monoclinic HfO2 [P21/c, No. 14], pair made of Li in an interstitial position and substitutional Ba on the Hf site, charge 0, spin 1/2, about C1 symmetry, nucleus: O with 1 Li at 1.96 Å, 2 Hf at 2.00 to 2.09 Å, 1 O at 2.06 Å and 1 Ba at 2.51 Å, 2.06 Å from the atom with the most spin | HSE06 (remark: this charge is never the stable one) | ¹⁷O principal hyperfine coupling constant (smallest in magnitude): -7.95 MHz | ¹⁷O principal hyperfine coupling constant (middle by magnitude): -9.23 MHz | ¹⁷O HFC principal value Aii (greatest in magnitude): -192 MHz | core-polarization contribution to the ¹⁷O isotropic hyperfine coupling constant: 52.1 MHz
α-quartz SiO2 [P3221, No. 154], pair made of Na in an interstitial position and substitutional B on the Si site, charge +1, spin 1/2, about C1 symmetry, nucleus: O with 1 B at 1.36 Å and 1 Si at 1.61 Å, 2.8 Å from the atom with the most spin | HSE06 (remark: not fully relaxed) | ¹⁷O principal hyperfine coupling constant (smallest in magnitude): 0.69 MHz | ¹⁷O principal hyperfine coupling constant (middle by magnitude): 0.71 MHz | ¹⁷O HFC principal value Aii (greatest in magnitude): -9.46 MHz | core-polarization contribution to the ¹⁷O isotropic hyperfine coupling constant: 2.50 MHz
β-Ga2O3 [C2/m, No. 12], pair made of the O self-interstitial and substitutional Ti on the Ga site, charge 0, spin 1/2, on the Ga site with 6 O at a mean 2.00 Å, about C1 symmetry, nucleus: O with 1 Ti at 1.93 Å, 1 O at 1.97 Å and 1 Ga at 2.01 Å, part of the defect and with the most spin | HSE06 (remark: this charge is never the stable one) | ¹⁷O principal hyperfine coupling constant (smallest in magnitude): 67.3 MHz | ¹⁷O principal hyperfine coupling constant (middle by magnitude): 68.3 MHz | ¹⁷O HFC principal value Aii (greatest in magnitude): -242 MHz | core-polarization contribution to the ¹⁷O isotropic hyperfine coupling constant: 92.0 MHz
rutile SnO2 [P42/mnm, No. 136], substitutional Cd on the Sn site, charge 0, spin 1, about D2h symmetry, nucleus: O with 2 Sn at 2.04 to 2.05 Å and 1 Cd at 2.15 Å, with the most spin, mean of 4 alike | HSE06 | ¹⁷O principal hyperfine coupling constant (smallest in magnitude): 1.16 MHz | ¹⁷O principal hyperfine coupling constant (middle by magnitude): 1.82 MHz | ¹⁷O HFC principal value Aii (greatest in magnitude): -64.5 MHz | core-polarization contribution to the ¹⁷O isotropic hyperfine coupling constant: 18.7 MHz
ordered Hf0.5Zr0.5O2 [Pc, No. 7], pair made of substitutional F on the O site and substitutional Al on the Hf site, polar orthorhombic phase, Hf and Zr in alternate (001) planes, charge -1, spin 1/2, on the O site with 2 Hf and 1 Zr at a mean 2.11 Å, about C1 symmetry, nucleus: O with 2 Zr at 2.13 to 2.18 Å and 2 Hf at 2.13 to 2.29 Å, 2.18 Å from the atom with the most spin | HSE06 | ¹⁷O principal hyperfine coupling constant (smallest in magnitude): -2.83 MHz | ¹⁷O principal hyperfine coupling constant (middle by magnitude): -3.42 MHz | ¹⁷O HFC principal value Aii (greatest in magnitude): -20.2 MHz | core-polarization contribution to the ¹⁷O isotropic hyperfine coupling constant: 3.37 MHz
α-Al2O3 [R-3c, No. 167], pair made of substitutional Y on the Al site and substitutional La on the Al site, charge +1, spin 1/2, about C1 symmetry, nucleus: O with 3 Al at 1.87 to 1.97 Å, 1 O at 2.12 Å and 1 Y at 2.51 Å, with the most spin | HSE06 | ¹⁷O principal hyperfine coupling constant (smallest in magnitude): 16.1 MHz | ¹⁷O principal hyperfine coupling constant (middle by magnitude): 16.2 MHz | ¹⁷O HFC principal value Aii (greatest in magnitude): -218 MHz | core-polarization contribution to the ¹⁷O isotropic hyperfine coupling constant: 65.8 MHz
hafnon (HfSiO4), pair made of an O vacancy and a Si-on-Hf antisite defect, charge +1, spin 1/2, about Cs symmetry, nucleus: O with 1 Si at 1.59 Å and 1 Hf at 2.00 Å, 3.51 Å from the atom with the most spin, mean of 2 alike | HSE06 (remark: this charge is never the stable one) | ¹⁷O principal hyperfine coupling constant (smallest in magnitude): -3.07 MHz | ¹⁷O principal hyperfine coupling constant (middle by magnitude): -3.13 MHz | ¹⁷O HFC principal value Aii (greatest in magnitude): -7.82 MHz | core-polarization contribution to the ¹⁷O isotropic hyperfine coupling constant: 1.06 MHz
zincite (ZnO), pair made of substitutional S on the O site and substitutional Cu on the Zn site, charge +2, spin 1/2, about C1 symmetry, nucleus: O with 4 Zn at 1.94 to 1.98 Å, 4.84 Å from the atom with the most spin | HSE06 | ¹⁷O principal hyperfine coupling constant (smallest in magnitude): -1.65 MHz | ¹⁷O principal hyperfine coupling constant (middle by magnitude): -1.72 MHz | ¹⁷O HFC principal value Aii (greatest in magnitude): -7.47 MHz | core-polarization contribution to the ¹⁷O isotropic hyperfine coupling constant: 1.53 MHz
InGaZnO4 [P2/m], Li on Zn's site next to interstitial F, Ga and Zn ordered in rows, charge -1, spin 1/2, about C1 symmetry, nucleus: O with 2 Ga at 1.82 to 2.14 Å and 1 Zn at 2.12 Å, with the most spin | HSE06 | ¹⁷O principal hyperfine coupling constant (smallest in magnitude): 70.4 MHz | ¹⁷O principal hyperfine coupling constant (middle by magnitude): 70.7 MHz | ¹⁷O HFC principal value Aii (greatest in magnitude): -267 MHz | core-polarization contribution to the ¹⁷O isotropic hyperfine coupling constant: 97.0 MHz
zircon-type ZrSiO4, pair made of an O vacancy and substitutional Al on the Si site, charge +2, spin 1/2, about C1 symmetry, nucleus: O with 1 Si at 1.62 Å and 2 Zr at 2.18 to 2.28 Å, 2.45 Å from the atom with the most spin | HSE06 | ¹⁷O principal hyperfine coupling constant (smallest in magnitude): -1.59 MHz | ¹⁷O principal hyperfine coupling constant (middle by magnitude): -2.34 MHz | ¹⁷O HFC principal value Aii (greatest in magnitude): -9.24 MHz | core-polarization contribution to the ¹⁷O isotropic hyperfine coupling constant: 1.67 MHz
monoclinic ZrO2 [P21/c, No. 14], pair made of substitutional Sr on the Zr site and substitutional Nb on the Zr site, charge 0, spin 1/2, about C1 symmetry, nucleus: O with 1 O at 2.09 Å and 4 Zr at 2.21 to 2.48 Å, 2.09 Å from the atom with the most spin | HSE06 (remark: this charge is never the stable one) | ¹⁷O principal hyperfine coupling constant (smallest in magnitude): -7.14 MHz | ¹⁷O principal hyperfine coupling constant (middle by magnitude): -8.23 MHz | ¹⁷O HFC principal value Aii (greatest in magnitude): -220 MHz | core-polarization contribution to the ¹⁷O isotropic hyperfine coupling constant: 61.1 MHz
A-La2O3, pair made of substitutional Y on the La site and substitutional Hf on the La site, charge 0, spin 1/2, about C1 symmetry, nucleus: O with 1 Y at 2.23 Å and 3 La at 2.34 to 2.59 Å, part of the defect, 4.9 Å from the atom with the most spin | HSE06 | ¹⁷O principal hyperfine coupling constant (smallest in magnitude): -1.94 MHz | ¹⁷O principal hyperfine coupling constant (middle by magnitude): -1.98 MHz | ¹⁷O HFC principal value Aii (greatest in magnitude): -2.44 MHz | core-polarization contribution to the ¹⁷O isotropic hyperfine coupling constant: -0.01 MHz